* WPaK2O6 in Fm-3m: r2SCAN interband ε2 (3 eV) 0.00, interband ε2 (5 eV) 7.4
* ScLiSe2 in R-3m: r2SCAN shifted to the HSE06 gap computed onset above band gap 1.00 eV, onset of direct absorption at 10 per μm 3.12 eV, direct absorption at 589 nm 0.00 per μm, efficiency of an ideal solar cell 0.5 μm thick by direct absorption 2.8 %
* NiCePN in P4/nmm: HSE06 computed band gap 0.00 eV
* Sn8MnY4 in Pmm2, 119Sn Mössbauer parameters: r2SCAN mean isomer shift against CaSnO3 or SnO2 2.10 mm/s
* β-cadmium orthotellurate: r2SCAN electrons per atom (filled shells, Cd 4d) 9.9, band centre from the valence band top (filled shells, Cd 4d) -6.29 eV, electrons per atom (filled shells, Te 5s) 0.7, band centre from the valence band top (filled shells, Te 5s) -9.53 eV, electrons per atom (filled shells, Te 5p) 1.2, band centre from the valence band top (filled shells, Te 5p) -5.17 eV
* AlRh5Y2B2 in P4/mbm: r2SCAN field gradient Vzz (B) -0.27 ×10²¹ V/m², field gradient's asymmetry (B) 0.60, quadrupole coupling size (B) 0.268 MHz, highest NQR line (B) 0.142 MHz
* SnCaBa2S4 in P2/m: r2SCAN+rVV10 volume 28.0 Å³/atom
* C8H13NO6 in P21: r2SCAN+rVV10 bulk over shear modulus 2.26, longitudinal sound speed 3.96 km/s, transverse sound speed 2.09 km/s, mean sound speed 2.33 km/s, Debye temperature 351 K, minimum lattice thermal conductivity 1.2 W/(m K)
* LaY3Co in C2/m: r2SCAN mean Bader charge (La) 0.36 e, mean Bader charge (Y) 0.70 e, mean Bader charge (Co) -2.47 e
* Pt8CaSrB2 in P6/mmm: r2SCAN permittivity at 633 nm (ε1) -3.3, permittivity at 633 nm (ε2) 21
* SrCaZnF6 in P-31c: r2SCAN electron density of states mass 0.56 m_e, effective density of conduction states at 300 K 1.1e+19 per cm³, distance to the next conduction band 1.30 eV, hole mass 16 m_e, hole density of states mass 25 m_e, effective density of valence states at 300 K 3.2e+21 per cm³
* Zn9Ni3Sc in C2/m: r2SCAN absorption of a small sphere in water (400 to 700 nm) 16 μm²/μm³, absorption of a small sphere in water (700 to 1350 nm) 4.9 μm²/μm³